Crystal & Space group & Case & Functional & Remark & Result \\
\hline
a-InGaO (In:Ga = 3:1) & - & In atom (neighbours O at 2.07, 2.11, 2.15, 2.18, 2.26 and 2.40 Å; nearest metal In at 3.16 Å; 3.19 Å from the defect) at interstitial H (charge +1; as a hydroxyl; nearest metals In at 2.5 Å, In at 2.7 Å, In at 2.9 Å, In at 3.2 Å and In at 3.3 Å) & LAK ΔSCF on r2SCAN geometries & not checked against measurements; a learned potential made the glass; without the cell's charged background, about 0.2 eV higher per unit of positive charge & In 3d XPS binding energy shift vs. the mean over In atoms in the defect-free film 0.10 eV \\
a-InZnO (In:Zn = 1:1) & - & O atom (neighbours Zn at 1.98 Å (which has 5 O), In at 2.07 Å (5 O), In at 2.20 Å (6 O); 2.72 Å from the defect) at interstitial H (charge -1; as H on metal; nearest metals Zn at 1.7 Å, Zn at 1.7 Å, Zn at 2.1 Å, In at 3.4 Å and Zn at 3.5 Å) & HSE06 ΔSCF on r2SCAN geometries & not checked against measurements; a learned potential made the glass; usually not the lowest form at this charge; includes a lasting rearrangement of the glass; without the cell's charged background, about 0.2 eV higher per unit of positive charge & O 1s XPS binding energy shift vs. the mean over O atoms in the defect-free film -1.03 eV \\
amorphous In-Ga oxide (In:Ga = 1:5) & - & O atom (bonded to 3 Ga at 1.83 to 2.04 Å) (the lower in coupling of 2 such), defect-free, quenched sample 3 & r2SCAN with semicore states & such values missed their lab check; a learned potential made the glass & oxygen-17 quadrupolar coupling C_Q 5.52 MHz \\
α-aluminium oxide & - & cadmium replacing aluminum, charge 0, spin 1/2, about C1 symmetry, nucleus: O with 3 Al at 1.81 to 1.92 Å and 1 Cd at 2.05 Å, 2.81 Å from the atom with the most spin & r2SCAN on HSE06 geometries & - & C$_Q$(¹⁷O) 2.08 MHz; net unpaired spin inside the atomic Voronoi polyhedron 0.060 electrons \\
two GaSe-type In$_2$SeTe layers, Se-In-In-Te (from the bottom) on Te-In-In-Se (from the bottom), AbbA BccB stacked & - & site letters run upward through the stack, cations lowercase and anions uppercase & rev-vdW-DF2 & not checked against measurements; sensitive to the choice of valence shells & distance from the top atomic plane of the lower layer to the bottom atomic plane of the upper layer 2.920 Å \\
α-cristobalite SiO2(101) with 4.9 single silanols per nm² & - & O atom (in C2H6ClO3Si; bonded to O and Si) of the adsorbed product of the step O-SiMe2Cl* + O3 → O-SiMeCl(OOOMe)* (earlier: SiMe2Cl2 binds at O-H and loses Cl as HCl), coverage 0.61 per nm² & PBEsol ΔSCF on r2SCAN+rVV10 geometries & not checked against measurements; the product may have lower forms; less sure, as electrons probably drifted into a level that the hole pulls down & O 1s core-level shift (CLS) from O bonded to O in the free O$_3$ molecule -3.02 eV \\
H–Ge(111) (one Ge–H bond per surface Ge) & - & band of the symmetric Mo-O stretch of O bonded to Mo (one mode per cell) at the reacting site after the step Ge-H* + MoO2Cl2 → Ge-MoO2Cl* + HCl, cell covering 1.2 square nanometres & rev-vdW-DF2 & not checked against measurements; the product may have lower forms & IR intensity per cell with the field normal to the surface 21 km/mol \\
interstitial F in amorphous InGaZnO4 of low density (4.75 g/cm³) & - & at a site where it rests at charge -1 as a fluoride ion, with F bonded to In at 2.10 Å, In at 2.23 Å, Fermi level at the conduction band minimum, against ½F2 & HSE06 (relaxed in HSE06) & a learned potential made the glass; not checked against measurements; one site in one model; includes a lasting rearrangement of the glass & ΔE$_f$ (charge -1) -3.92 eV \\
h-BN & P63/mmc & N on B's site, net spin 0 μB at charge 0 and 1 μB at charge -1 & DD-r2SCAN & a lower electronic state was found; the same atoms are lower as another defect; one vibration describes it poorly; from an extrapolated curve; such values missed their lab check & HR factor, q = -1, starting at the q = 0 geometry 74 \\
gaseous SnMeCl3 & - & name: trichloro(methyl)tin & binary-encounter-Bethe (BEB) theory on G0W0 levels//ωB97X-D3(BJ) & not checked against measurements & electron-impact TICS at 12 eV 0.0699 Å²; electron-impact TICS at 15 eV 2.17 Å²; electron-impact TICS at 20 eV 6.39 Å²; electron-impact TICS at 30 eV 12.0 Å²; electron-impact TICS at 50 eV 16.1 Å²; electron-impact TICS at 70 eV 16.7 Å² \\
a-Si$_2$N$_2$O terminated by NH$_2$ (1.7 nm⁻²), OH (3.4 nm⁻²) and NH (3.4 nm⁻²) & - & C atom (bonded to 3 H and Ga; one of 3 alike) of intact adsorbed GaMe3, 0.85 nm⁻² coverage & r2SCAN+rVV10 & one small patch, and a learned potential made the glass; the surface is metastable, as it has a lower form & shortest C-H bond distance 1.09 Å; d$_{max}$(C–H) 1.10 Å; length of the C–Ga bond 1.98 Å; height along the surface normal, measured from the adsorbate-free slab's topmost heavy atom 0.8 Å \\
MoCl$_4$* → MoCl$_3$* + Cl* on Mo(110) precovered with 5.3 H/nm² & - & 1.12 nm² of surface per periodic cell & rev-vdW-DF2 & this method missed its lab check on clean surfaces' barriers; the barrier may be too low, as DFT didn't follow the whole path; any barrier to entering the layer is left out & E$_a$,app (from the gas-phase reactant) -5.43 eV \\
Ru(0001) with a quarter monolayer of atomic oxygen adsorbed at hcp hollows in a (2×2) arrangement & - & Cl atom (bonded to 3 Ru of the surface; one of 2 alike) of reacted SiMeCl3 (split into CH3ClSi (on O and Ru) and 2 × Cl (on Ru)), 0.99 nm⁻² coverage & RPBE ΔSCF on r2SCAN+rVV10 geometries & not checked against measurements; other products may be lower & core-level Cl 2p3/2 binding-energy shift (relative to Cl bonded to Si in gaseous SiMeCl3, after adding the adsorbate-free surface's work function) -2.61 eV \\
gaseous ReOF5 & - & name: pentafluorooxorhenium & CCSD(T)//ωB97X-D3(BJ) & not checked against measurements; a large triples correction & vertical photodetachment energy of the anion 4.93 eV \\
regular Si-Si bond with added NH near the interface of SiO2 on Si(001) & - & at a depth of 0.2 Å in amorphous SiO$_2$ from interface 2 & HISS & one site in one model; a lower structure may be missing; not checked against measurements & ΔE$_{pass}$ vs. N$_2$ and H$_2$ molecules, Fermi level at the Si midgap (exothermic < 0) -1.23 eV; defect passivation reaction energy from NH$_3$ evolving H$_2$, exothermic negative, E$_F$ at midgap of Si 0.00 eV \\
gaseous Mo(NH2NH)(OH)Cl3 & - & - & ωB97M-V//ωB97X-D3(BJ) & - & multiplicity of the most stable spin state 2 \\